Calculated properties

## AlN, Zr_Al-C_N pair, charge -1, spin 1/2, about Cs symmetry, nucleus: N with 3 Al at 1.84 to 1.88 Å and 1 Zr at 2.09 Å, 2.09 Å from the atom with the most spin, mean of 2 alike
PBEsol on HSE06 geometries results
e²Qq/h (¹⁴N): -0.91 MHz
spin-up minus spin-down electron count in the atom's Voronoi cell: 0.040 electrons